Calculated properties

GaNiFeMn in F-43m by DFT-PBEsol => density of states N(E) averaged over approximately EF ± 0.4 eV 0.743 states/eV per atom, spin polarization around the Fermi energy 53.68 %, largest single-site spin moment (m_max) 2.735 μ_B, E_MCA (positive: easy axis, negative: easy plane) 0.000 meV atom⁻¹, magnetocrystalline anisotropy energy per unit volume (positive values favor an easy axis) 0.000 MJ/m³, orbital magnetic moment of the most magnetic element 0.016 μ_B
Hf3S2SeTe3 in Cm, neutral vacant hafnium site (next to 3 S, 2 Se and 1 Te), 27-atom cell by HISS (remark: doubtful: the cell, or its vacuum, may be too small for this result) => density of states N(E) averaged over approximately EF ± 0.4 eV 0.003 states/eV per atom
SrNiGa3 in I4mm by DFT (LDA) => density of states N(E) averaged over approximately EF ± 0.4 eV 0.497 states/eV per atom
Pt3ZrMg2 in P4/mmm, neutral vacant platinum site (next to 8 Mg and 4 Pt), 24-atom cell by MS-B86bl => density of states N(E) averaged over approximately EF ± 0.4 eV 0.505 states/eV per atom
ZnSr2Ba in C2/m by HSEsol => density of states N(E) averaged over approximately EF ± 0.4 eV 0.838 states/eV per atom
Ga3Fe4V in I4/mmm, cadmium substitutional on gallium (site 2 of 2), 1 in 15 by DFT (r2SCAN) (remark: doubtful) => density of states N(E) averaged over approximately EF ± 0.4 eV 0.795 states/eV per atom, spin polarization around the Fermi energy -47.35 %, net magnetic moment of the simulation cell (spin only) 33.7 μ_B, largest single-site spin moment (m_max) 2.167 μ_B
InRh2Mg in P4/mmm by DFT (r2SCAN) => density of states N(E) averaged over approximately EF ± 0.4 eV 0.333 states/eV per atom
MnIn3Mg2S8 in R-3m, calcium substitutional on magnesium, 1 in 4 by DFT-PBEsol => density of states N(E) averaged over approximately EF ± 0.4 eV 0.220 states/eV per atom, spin polarization around the Fermi energy 17.37 %, net magnetic moment of the simulation cell (spin only) 7.995 μ_B, largest single-site spin moment (m_max) 4.030 μ_B
BaNi2SnSb in P4/nmm, Mg substituting for Sn, 25% Mg by PBEsol+SOC => density of states N(E) averaged over approximately EF ± 0.4 eV 0.784 states/eV per atom
NbIr in P4/mmm, Mo substituting for Nb, 1 in 16 by hybrid DFT (HSE06) => density of states N(E) averaged over approximately EF ± 0.4 eV 0.586 states/eV per atom
Au2Cu in Pnma by hybrid DFT (HSE06) => density of states N(E) averaged over approximately EF ± 0.4 eV 0.235 states/eV per atom
Sn2AlNb5 in C2/c, tantalum substitutional on niobium (15-fold site), 1 in 20 by DFT-PBEsol (remark: doubtful: the k-mesh, or the interpolation on it, may be too coarse) => density of states N(E) averaged over approximately EF ± 0.4 eV 0.623 states/eV per atom
AuPd8Ca3 in Cm, neutral vacant palladium site (site 1 of 4), 36-atom cell by hybrid DFT (HSE06) => density of states N(E) averaged over approximately EF ± 0.4 eV 0.420 states/eV per atom
Sn4TiPd3La2 in C222, bismuth substitutional on tin (site 2 of 3), 1 in 12 by hybrid DFT (HSE06) => density of states N(E) averaged over approximately EF ± 0.4 eV 0.383 states/eV per atom
Ag2Au2Mg3 in C2/m by DFT (LDA) => density of states N(E) averaged over approximately EF ± 0.4 eV 0.272 states/eV per atom
Al3Au8La3 in P-1, neutral vacant gold site (site 1 of 4), 28-atom cell by DFT (r2SCAN) => density of states N(E) averaged over approximately EF ± 0.4 eV 0.514 states/eV per atom